DFT results

- Mg$_{2}$Au in Pnma, neutral Au antisite on the Mg site (site 1 of 2), Au-rich environment, 24 atoms per supercell: HSE06 hybrid DFT (remark: doubtful: it includes the strain energy of another functional's geometry) ΔE$_{f}$ -0.97 eV
- TiTa$_{2}$Ru$_{6}$Al$_{3}$ in P$\bar{3}$m1, neutral Ta-site vacancy, 36-atom host supercell, chemical potentials taken from the elemental phases: SG4 (remark: doubtful: it includes the strain energy of another functional's geometry) ΔE$_{f}$ 5.63 eV
- Nb$_{2}$Ru$_{2}$Au in P4/mbm, neutral Au-site vacancy, 30-atom host supercell, chemical potentials taken from the elemental phases: HSE06 hybrid DFT (remark: doubtful: it includes the strain energy of another functional's geometry) ΔE$_{f}$ 2.46 eV
- NpB$_{2}$ in P6/mmm, neutral H interstitial defect, B-rich environment, 24 atoms per supercell: OFR2 (remark: doubtful: it includes the strain energy of another functional's geometry) ΔE$_{f}$ 0.94 eV